Simulation summary

Q: What does r2SCAN give for Bi on the Sn site (Bi_Sn) (next to 6 Se) in Sn₃Pb₄S₂Se₅ (C2) (site fraction 1/6) (remark: doubtful: it includes the strain energy of another functional's geometry)?
A: The substitution energy is 0.58 eV.

Q: What does PBEsol give for Cd substituting for Mn in MnS (Fm-3m) (1 in 16) (remark: not the ground state)?
A: The substitution energy is 0.54 eV.

Q: What does PBE give for Sb on the Sn site (Sb_Sn) (site 1 of 2) in Sn₂CdMgO₆ (R3) (site fraction 1/8) (remark: doubtful: it includes the strain energy of another functional's geometry)?
A: The substitution energy is 1.64 eV.

Task: estimate the WC result for As on the Si site (As_Si) in fluorite-type NiSi₂ (site fraction 1/16) (remark: doubtful: it includes the strain energy of another functional's geometry).
Answer: substitution energy 0.86 eV

Q: What does PBE+D3(BJ) give for Re substituting for W (site 1 of 2) in MoW3S8 (Imm2) (1 in 6)?
A: The substitution energy is 1.68 eV.

Task: estimate the r2SCAN result for W on the Nb site (W_Nb) (6-fold site) in AlNbTi₂C₂ (P3m1) (site fraction 1/8) (remark: doubtful: it includes the strain energy of another functional's geometry).
Answer: substitution energy 1.11 eV

Q: What does PBEsol give for Ga on the Si site (Ga_Si) in WNbCSi (Pmm2) (site fraction 1/8)?
A: The substitution energy is 0.41 eV.

Task: estimate the PET-OMAD-S (machine-learned potential) result for Al on the Si site (Al_Si) in TaSiAs (P4/nmm) (site fraction 1/8).
Answer: substitution energy 0.56 eV

Task: estimate the MACE-MPA-0+D3(BJ) (machine-learned potential) result for N substituting for O (next to 1 Ti) in HfTiO4 (P21/m) (1 in 32).
Answer: substitution energy 4.09 eV

Task: estimate the MACE-MPA-0 (machine-learned potential) result for In on the Zn site (In_Zn) in Ga₂ZnSe₄ (I-4) (1-in-5 doping, with +3% equibiaxial strain parallel to (001)).
Answer: substitution energy 0.26 eV

Q: What does PBEsol give for In on the Mg site (In_Mg) in ZnMg₃O₄ (Pm-3m) (site fraction 1/12)?
A: The substitution energy is 4.94 eV.

Q: What does r2SCAN+rVV10 give for Sb substituting for Nb in NbMoS2Se2 (P-6m2) (1 in 4) (remark: doubtful: it includes the strain energy of another functional's geometry)?
A: The substitution energy is 4.64 eV.

Task: estimate the PBE result for Cu on the Ni site (Cu_Ni) (site 2 of 2) in Ni₂CoRuSi₈ (P2/m) (site fraction 1/4).
Answer: substitution energy 1.50 eV

Task: estimate the r2SCAN result for Co on the Pt site (Co_Pt) in Pt₂Ti₂SiGe (P-4m2) (site fraction 1/8).
Answer: substitution energy 1.52 eV

Q: What does SevenNet-0 (machine-learned potential) give for Hg on the Al site (Hg_Al) (next to 8 Al, 2 Nb and 2 Ta) in Al₆NbTa (C2/m) (site fraction 1/36)?
A: The substitution energy is 1.36 eV.

Q: What does rev-vdW-DF2 give for Bi on the Se site (Bi_Se) in Mo₂SeTe₃ (P3m1) (site fraction 1/4)?
A: The substitution energy is 1.80 eV.